Computed values

1. SiO2 on GaN(1-100), Ga atom (bonded to 1 H at 1.52 Å and 3 N at 1.97 to 1.99 Å; 0.7 Å into the GaN from the interface) in a stack: r2SCAN ΔSCF on HSE06 geometries (remark: atoms' shifts narrowly missed their lab check; one small model of the interface) core-level Ga 2p binding-energy shift (relative to the mean line inside the GaN) -0.36 eV
2. amorphous-phase Ga₂O₃, Ga atom (with a share of the trapped electrons; neighbours O at 1.84, 1.90 and 1.96 Å; nearest metal Ga at 2.46 Å; 4.71 Å from the defect) at an O vacancy holding one H (charge -1; as H on metal; the missing O was bonded to 3 Ga; nearest metals Ga at 1.7 Å, Ga at 1.8 Å, Ga at 2.5 Å, Ga at 3.0 Å and Ga at 3.7 Å): LAK ΔSCF on r2SCAN geometries (remark: not checked against measurements; a learned potential made the glass; metals trap two of the electrons, and in HSE06 such forms are almost never as stable as charge +1; without the cell's charged background, about 0.2 eV higher per unit of positive charge) core-level Ga 2p binding-energy shift (relative to its element's mean in the defect-free film) -0.50 eV
3. zincblende GaAs, substitutional chlorine on the arsenic site, charge 0, atom: Ga with 3 As at 2.40 to 2.44 Å and 1 Cl at 2.41 Å, 2.4 Å from the defect: PBEsol ΔSCF on r2SCAN geometries (remark: such values missed their lab check, which had only other elements; one k-point can split like atoms by about 0.3 eV) core-level Ga 2p binding-energy shift (relative to the perfect crystal) 0.42 eV
4. In-Ga-Zn oxide (amorphous, 2:1:2 metal atomic ratio), Ga atom (neighbours O at 1.85, 1.91, 1.94 and 1.96 Å; H at 1.69 Å; nearest metal Ga at 2.85 Å; 1.69 Å from the defect) at interstitial H (charge -1; as H on metal; nearest metals Ga at 1.7 Å, In at 1.9 Å, In at 3.0 Å, Ga at 3.0 Å and In at 3.2 Å): HSE06 ΔSCF on r2SCAN geometries (remark: not checked against measurements; a learned potential made the glass; usually not the lowest form at this charge; without the cell's charged background, about 0.2 eV higher per unit of positive charge) core-level Ga 2p binding-energy shift (relative to its element's mean in the defect-free film) -0.40 eV
5. In-Ga-Zn oxide (amorphous, 1:3:6 metal atomic ratio), Ga atom (neighbours O at 1.83, 1.83 and 1.86 Å; H at 1.63 Å; nearest metal Zn at 3.02 Å; 1.63 Å from the defect) at an O vacancy holding one H (charge +1; as H on metal; the missing O was bonded to 1 Ga and 2 Zn; nearest metals Ga at 1.8 Å, Zn at 1.9 Å, Zn at 2.3 Å, Zn at 2.6 Å and Ga at 3.3 Å): r2SCAN ΔSCF (remark: not checked against measurements; a learned potential made the glass; without the cell's charged background, about 0.2 eV higher per unit of positive charge) core-level Ga 2p binding-energy shift (relative to its element's mean in the defect-free film) 0.46 eV
6. amorphous InGaZnO4 (cooled at 3 K/ps), Ga atom (with a share of the trapped electrons; neighbours O at 1.85, 2.04 and 2.09 Å; nearest metal Zn at 2.61 Å; 1.56 Å from the defect) at an O vacancy holding one H (charge -1; as H on metal; the missing O was bonded to 2 Ga and 1 Zn; nearest metals Ga at 1.6 Å, Zn at 1.7 Å, Ga at 2.1 Å, Ga at 3.1 Å and Zn at 3.5 Å): LAK ΔSCF on r2SCAN geometries (remark: not checked against measurements; a learned potential made the glass; it may ionize in a larger cell; metals trap two of the electrons, and in HSE06 such forms are almost never as stable as charge +1; without the cell's charged background, about 0.2 eV higher per unit of positive charge) core-level Ga 2p binding-energy shift (relative to its element's mean in the defect-free film) -0.57 eV
7. a-In-Ga-O (cation ratio In:Ga = 2:1), Ga atom (neighbours O at 1.77, 1.83, 1.87 and 1.91 Å; nearest metal In at 2.65 Å; 2.71 Å from the defect) at an O vacancy (charge +2; the missing O was bonded to 2 In and 2 Ga; nearest metals Ga at 2.2 Å, In at 2.6 Å, In at 2.7 Å, Ga at 2.7 Å and Ga at 3.4 Å): r2SCAN ΔSCF (remark: not checked against measurements; a learned potential made the glass; without the cell's charged background, about 0.2 eV higher per unit of positive charge) core-level Ga 2p binding-energy shift (relative to its element's mean in the defect-free film) 0.28 eV
8. In-Ga-Zn oxide (amorphous, 4:1:1 metal atomic ratio), Ga atom (neighbours O at 1.83, 1.84 and 1.91 Å; H at 1.57 Å; nearest metal Ga at 2.98 Å; 1.57 Å from the defect) at an O vacancy holding one H (charge -1; as H on metal; the missing O was bonded to 2 In and 1 Ga; nearest metals In at 1.7 Å, In at 1.8 Å, In at 2.1 Å, In at 3.0 Å and In at 3.6 Å): HSE06 ΔSCF on r2SCAN geometries (remark: not checked against measurements; a learned potential made the glass; it may ionize in a larger cell; metals trap two of the electrons, and in HSE06 such forms are almost never as stable as charge +1; without the cell's charged background, about 0.2 eV higher per unit of positive charge) core-level Ga 2p binding-energy shift (relative to its element's mean in the defect-free film) -0.27 eV
9. In-Ga-Zn oxide (amorphous, 1:3:2 metal atomic ratio), Ga atom (neighbours O at 1.82, 1.83 and 1.83 Å; H at 1.69 Å; nearest metal Zn at 2.98 Å; 1.69 Å from the defect) at an O vacancy holding two H (charge +2; as one H on metal and a hydroxyl; the missing O was bonded to 2 In, 1 Ga and 1 Zn; nearest metals Ga at 1.7 Å, In at 2.2 Å, Zn at 2.6 Å, In at 2.7 Å and Ga at 3.7 Å): LAK ΔSCF on r2SCAN geometries (remark: not checked against measurements; a learned potential made the glass; without the cell's charged background, about 0.2 eV higher per unit of positive charge) core-level Ga 2p binding-energy shift (relative to its element's mean in the defect-free film) -0.11 eV
10. In-Ga-Zn oxide (amorphous, 1:4:1 metal atomic ratio), nearest metal to an H on metal at an O vacancy holding one H (charge +1): LAK ΔSCF on r2SCAN geometries (remark: not checked against measurements; a learned potential made the glass; without the cell's charged background, about 0.2 eV higher per unit of positive charge) core-level Ga 2p binding-energy shift (relative to its element's mean in the defect-free film, mean over 5 sites where that is Ga) 0.07 eV, core-level Ga 2p binding-energy shift (relative to its element's mean in the defect-free film, lowest of 5 sites where that is Ga) -0.34 eV, core-level Ga 2p binding-energy shift (relative to its element's mean in the defect-free film, highest of 5 sites where that is Ga) 0.67 eV
11. a-Ga-Zn-O (cation ratio Ga:Zn = 1:1), Ga atom (neighbours O at 1.80, 1.83, 1.85 and 1.86 Å; nearest metal Zn at 2.89 Å), undefected host, quenched structure no. 1: LAK ΔSCF on r2SCAN geometries (remark: not checked against measurements; a learned potential made the glass) core-level Ga 2p binding-energy shift (relative to its element's mean in the defect-free film) -0.40 eV
12. wurtzite GaN, substitutional boron on the gallium site paired with a nitrogen self-interstitial, charge -1, atom: Ga with 5 N at 1.99 to 2.20 Å, 2.0 Å from the defect: r2SCAN ΔSCF (remark: such values missed their lab check, which had only other elements) core-level Ga 2p binding-energy shift (relative to the perfect crystal) -0.77 eV, initial-state part of the Ga 2p shift (relative to the perfect crystal) -0.77 eV, final-state (screening) part of the Ga 2p shift (relative to the perfect crystal) 0.00 eV
13. a-In-Ga-O (cation ratio In:Ga = 1:1), Ga atom (with a share of the trapped electrons; neighbours O at 1.88, 1.88 and 1.88 Å; nearest metal In at 2.97 Å; 1.67 Å from the defect) at an O vacancy (charge 0; the missing O was bonded to 2 In and 1 Ga; nearest metals Ga at 1.7 Å, In at 1.9 Å, In at 2.0 Å, Ga at 3.7 Å and In at 3.7 Å): r2SCAN ΔSCF (remark: not checked against measurements; a learned potential made the glass; the structure isn't a minimum in HSE06) core-level Ga 2p binding-energy shift (relative to its element's mean in the defect-free film) -0.37 eV
14. In-Ga-Zn oxide (amorphous, 4:2:3 metal atomic ratio), Ga atom (neighbours O at 1.80, 1.83, 1.85 and 1.86 Å; nearest metal Ga at 2.97 Å), undefected host, quenched structure no. 5: LAK ΔSCF on r2SCAN geometries (remark: not checked against measurements; a learned potential made the glass) core-level Ga 2p binding-energy shift (relative to its element's mean in the defect-free film) -0.63 eV
15. Al₀.₂₅Ga₀.₇₅As grown pseudomorphically on GaAs(001), Ga atom (bonded to 4 As at 2.45 to 2.46 Å; 7.8 Å into the GaAs from the interface) in a stack: PBEsol ΔSCF on HSE06 geometries (remark: atoms' shifts narrowly missed their lab check; one small model of the interface; the alloy is an ordered stand-in) core-level Ga 2p binding-energy shift (relative to the mean line inside the GaAs) 0.00 eV, initial-state part of the Ga 2p shift (relative to the mean line inside the GaAs) 0.00 eV, final-state (screening) part of the Ga 2p shift (relative to the mean line inside the GaAs) 0.00 eV
16. Al₀.₅Ga₀.₅N grown pseudomorphically on GaN(0001), Ga atom (bonded to 4 N at 1.96 to 1.97 Å; 6.0 Å into the Al0.5Ga0.5N from the interface at the N face (000-1) of GaN) in a stack: HSE06 ΔSCF (remark: atoms' shifts narrowly missed their lab check; one small model of the interface; the alloy is an ordered stand-in; includes this model's interface dipole) core-level Ga 2p binding-energy shift (relative to the mean line inside the GaN) 0.19 eV
17. a-Ga-Zn-O (cation ratio Ga:Zn = 5:1), Ga atom (with a share of the trapped electrons; neighbours O at 1.87, 1.91 and 1.97 Å; nearest metal Ga at 2.43 Å; 1.85 Å from the defect) at an O vacancy holding one H (charge -1; as H on metal; the missing O was bonded to 3 Ga; nearest metals Ga at 1.6 Å, Ga at 1.8 Å, Ga at 2.1 Å, Ga at 3.4 Å and Ga at 3.4 Å): HSE06 ΔSCF on r2SCAN geometries (remark: not checked against measurements; a learned potential made the glass; metals trap two of the electrons, and in HSE06 such forms are almost never as stable as charge +1; without the cell's charged background, about 0.2 eV higher per unit of positive charge) core-level Ga 2p binding-energy shift (relative to its element's mean in the defect-free film) -0.62 eV
18. In-Ga-Zn oxide (amorphous, 2:2:1 metal atomic ratio), Ga atom (with a share of the trapped electrons; neighbours O at 1.95, 2.03 and 2.03 Å; nearest metal Zn at 2.50 Å; 2.89 Å from the defect) at interstitial H (charge -1; as a hydroxyl; nearest metals Zn at 2.5 Å, In at 2.7 Å, In at 2.8 Å, Ga at 2.9 Å and Zn at 2.9 Å): LAK ΔSCF on r2SCAN geometries (remark: not checked against measurements; a learned potential made the glass; it may ionize in a larger cell; metals trap two of the electrons, and in HSE06 such forms are almost never as stable as charge +1; includes a lasting rearrangement of the glass; without the cell's charged background, about 0.2 eV higher per unit of positive charge) core-level Ga 2p binding-energy shift (relative to its element's mean in the defect-free film) -0.50 eV
19. In-Ga-Zn oxide (amorphous, 2:1:1 metal atomic ratio), Ga atom (neighbours O at 1.81, 1.86, 1.87 and 1.89 Å; nearest metal Ga at 2.98 Å), undefected host, quenched structure no. 4: r2SCAN ΔSCF (remark: not checked against measurements; a learned potential made the glass) core-level Ga 2p binding-energy shift (relative to its element's mean in the defect-free film) -0.07 eV
20. amorphous HfO2 on amorphous InGaZn4O7, Ga atom (bonded to 5 O at 1.86 to 2.00 Å; 5.9 Å into the amorphous InGaZn4O7 from the interface) in a stack: PBEsol ΔSCF on HSE06 geometries (remark: atoms' shifts narrowly missed their lab check; one small model of the interface) core-level Ga 2p binding-energy shift (relative to the mean line inside the amorphous InGaZn4O7) -0.04 eV, initial-state part of the Ga 2p shift (relative to the mean line inside the amorphous InGaZn4O7) -0.08 eV, final-state (screening) part of the Ga 2p shift (relative to the mean line inside the amorphous InGaZn4O7) 0.04 eV
21. amorphous In-Ga oxide (In:Ga = 3:1), Ga atom (neighbours O at 1.79, 1.86 and 1.87 Å; H at 1.61 Å; nearest metal In at 2.99 Å; 1.61 Å from the defect) at an O vacancy holding two H (charge +2; as one H on metal and a hydroxyl; the missing O was bonded to 1 In and 2 Ga; nearest metals In at 1.8 Å, Ga at 1.8 Å, Ga at 2.7 Å, Ga at 2.9 Å and Ga at 3.5 Å): HSE06 ΔSCF on r2SCAN geometries (remark: not checked against measurements; a learned potential made the glass; without the cell's charged background, about 0.2 eV higher per unit of positive charge) core-level Ga 2p binding-energy shift (relative to its element's mean in the defect-free film) 0.01 eV
22. Al₀.₂₅Ga₀.₇₅N grown pseudomorphically on GaN(0001), Ga atom (bonded to 4 N at 1.89 to 2.33 Å and 1 H at 1.94 Å; bonded to the added H; 1.7 Å into the Al0.25Ga0.75N from the interface at the N face (000-1) of GaN) at interstitial H (charge +1; 0.2 Å into the GaN from the interface at the N face (000-1) of GaN) in a stack: r2SCAN ΔSCF on HSE06 geometries (remark: atoms' shifts narrowly missed their lab check; one small model of the interface; the alloy is an ordered stand-in) core-level Ga 2p binding-energy shift (relative to the same atom without the defect) 1.10 eV